Simulation summary

zirconium silicate (space group I41/amd), Y at the Zr position complexed with Y at the Zr position (YZr–YZr), ground-state structure at each charge state q / HSE06 (remark: the spin is unsure; the supercell may bias an open shell's anisotropy; not checked against measurements) / CTL (0/-1) referenced to the valence band edge, cell volume changed hydrostatically by -1.5% 0.507 eV / CTL (0/-1) referenced to the valence band edge, cell volume changed hydrostatically by +1.5% 0.519 eV / ε(0/-1) − E_VBM at -2% biaxial (001) strain 0.454 eV / ε(0/-1) − E_VBM at +2% biaxial (001) strain 0.534 eV / (0/-1) charge transition level above the VBM at -1% strain under uniaxial stress along [100], most favorable defect orientation 0.537 eV / (0/-1) charge transition level above the VBM at +1% strain under uniaxial stress along [100], most favorable defect orientation 0.552 eV
monoclinic gallium(III) oxide, Zn at the Ga position complexed with Ti at the Ga position (ZnGa–TiGa), ground-state structure at each charge state q / HSE06 (remark: the supercell may bias an open shell's anisotropy; its two charges lie on unlike sites or axes; not checked against measurements) / CTL (+1/0) referenced to the valence band edge, cell volume changed hydrostatically by -1.5% 0.610 eV / CTL (+1/0) referenced to the valence band edge, cell volume changed hydrostatically by +1.5% 0.625 eV / ε(+1/0) − E_VBM at -2% biaxial (001) strain 0.553 eV / ε(+1/0) − E_VBM at +2% biaxial (001) strain 0.614 eV / Fermi level above EV at which the stable charge state changes between +1 and 0, at -1% strain under uniaxial stress along [100] 0.581 eV / Fermi level above EV at which the stable charge state changes between +1 and 0, at +1% strain under uniaxial stress along [100] 0.654 eV
cubic gallium arsenide, Ga on the As site complexed with Cu at the Ga position (GaAs–CuGa), ground-state structure at each charge state q / HSE06 / CTL (-1/-2) referenced to the valence band edge, cell volume changed hydrostatically by -1.5% 0.643 eV / CTL (-1/-2) referenced to the valence band edge, cell volume changed hydrostatically by +1.5% 0.612 eV / Ev-referenced -1/-2 charge-state transition energy at -2% biaxial strain in the (001) plane, most favourable orientation 0.634 eV / Ev-referenced -1/-2 charge-state transition energy at +2% biaxial strain in the (001) plane, most favourable orientation 0.507 eV / (-1/-2) charge transition level above the VBM at -1% strain under uniaxial stress along [110], most favorable defect orientation 0.576 eV / (-1/-2) charge transition level above the VBM at +1% strain under uniaxial stress along [110], most favorable defect orientation 0.614 eV
baddeleyite (zirconium dioxide), Al at the Zr position complexed with Al at the Zr position (AlZr–AlZr), ground-state structure at each charge state q / HSE06 (remark: its two charges lie on unlike sites or axes; not checked against measurements) / CTL (0/-2) referenced to the valence band edge, cell volume changed hydrostatically by -1.5% 1.884 eV / CTL (0/-2) referenced to the valence band edge, cell volume changed hydrostatically by +1.5% 1.846 eV / ε(0/-2) − E_VBM at -2% biaxial (001) strain 2.036 eV / ε(0/-2) − E_VBM at +2% biaxial (001) strain 1.756 eV / Fermi level above EV at which the stable charge state changes between 0 and -2, at -1% strain under uniaxial stress along [100] 1.899 eV / Fermi level above EV at which the stable charge state changes between 0 and -2, at +1% strain under uniaxial stress along [100] 1.810 eV
4H-silicon carbide (space group P63mc), N in an interstitial position complexed with a native C interstitial (N_i–C_i), ground-state structure at each charge state q / HSE06 (remark: not checked against measurements) / CTL (+1/-1) referenced to the valence band edge, cell volume changed hydrostatically by -1.5% 2.646 eV / CTL (+1/-1) referenced to the valence band edge, cell volume changed hydrostatically by +1.5% 2.624 eV / ε(+1/-1) − E_VBM at -2% biaxial (001) strain 2.417 eV / ε(+1/-1) − E_VBM at +2% biaxial (001) strain 2.663 eV / (+1/-1) charge transition level above the VBM at -1% strain under uniaxial stress along [100], most favorable defect orientation 2.624 eV / (+1/-1) charge transition level above the VBM at +1% strain under uniaxial stress along [100], most favorable defect orientation 2.596 eV
diamond (carbon), H in an interstitial position complexed with a substitutional Mg dopant (H_i–Mg_C), ground-state structure at each charge state q / HSE06 (remark: the spin is unsure) / CTL (+1/0) referenced to the valence band edge, cell volume changed hydrostatically by -1.5% 1.144 eV / CTL (+1/0) referenced to the valence band edge, cell volume changed hydrostatically by +1.5% 1.171 eV / Ev-referenced +1/0 charge-state transition energy at +2% biaxial strain in the (001) plane, most favourable orientation 0.866 eV / (+1/0) charge transition level above the VBM at -1% strain under uniaxial stress along [110], most favorable defect orientation 1.044 eV / (+1/0) charge transition level above the VBM at +1% strain under uniaxial stress along [110], most favorable defect orientation 1.065 eV
diamond cubic Si (space group Fd-3m), Al on Si's site next to Au on Si's site, in its lowest form at each charge / HSE06 (remark: the spin is unsure) / CTL (+1/0) referenced to the valence band edge, cell volume changed hydrostatically by -1.5% 0.163 eV / CTL (+1/0) referenced to the valence band edge, cell volume changed hydrostatically by +1.5% 0.162 eV / Ev-referenced +1/0 charge-state transition energy at -2% biaxial strain in the (001) plane, most favourable orientation 0.155 eV / Ev-referenced +1/0 charge-state transition energy at +2% biaxial strain in the (001) plane, most favourable orientation 0.053 eV / (+1/0) charge transition level above the VBM at -1% strain under uniaxial stress along [110], most favorable defect orientation 0.089 eV / (+1/0) charge transition level above the VBM at +1% strain under uniaxial stress along [110], most favorable defect orientation 0.159 eV
hafnia (space group Pca21), H in an interstitial position complexed with La at the Hf position (H_i–La_Hf), ground-state structure at each charge state q / HSE06 (remark: not checked against measurements) / CTL (0/-2) referenced to the valence band edge, cell volume changed hydrostatically by -1.5% 3.939 eV / CTL (0/-2) referenced to the valence band edge, cell volume changed hydrostatically by +1.5% 3.914 eV / ε(0/-2) − E_VBM at -2% biaxial (001) strain 3.823 eV / ε(0/-2) − E_VBM at +2% biaxial (001) strain 3.994 eV / Fermi level above EV at which the stable charge state changes between 0 and -2, at -1% strain under uniaxial stress along [100] 3.897 eV / Fermi level above EV at which the stable charge state changes between 0 and -2, at +1% strain under uniaxial stress along [100] 3.947 eV